Computed values

PBEsol predicts that a sheet of Cu2WP2Cl2 has a theoretical widest band gap in the vicinity of the Fermi level of 0.841 eV and a theoretical energy gap between occupied and unoccupied states of 0.841 eV.
HSE06@PBE gives ZnMg2O3 [P-6m2, #187] a theoretical widest band gap in the vicinity of the Fermi level of 3.680 eV and a theoretical energy gap between occupied and unoccupied states of 3.680 eV.
HSEsol predicts that neutral Y on the Lu site in YLu2N3 [Immm, #71] (periodic cell with 30 atoms) has a theoretical widest band gap in the vicinity of the Fermi level of 0.893 eV and a theoretical energy gap between occupied and unoccupied states of 0.893 eV.
HSE06+D4 gives beta-Si3N4 [P63/m] a theoretical widest band gap in the vicinity of the Fermi level of 5.810 eV and a theoretical energy gap between occupied and unoccupied states of 5.810 eV. Experiment gives Si3N4 (amorphous) a band gap of 5.0 eV (298 K).